DFT results

Q: What does HSE06 give for CuW$_{3}$Te$_{2}$I$_{3}$ (P$\bar{1}$, no. 2)?
A: The calculated band gap E$_{g}$ is 1.3 eV.

Task: estimate the HSE06 result for Cs$_{3}$Au$_{3}$P$_{2}$ (R$\bar{3}$m, no. 166).
Answer: calculated band gap E$_{g}$ 1.9 eV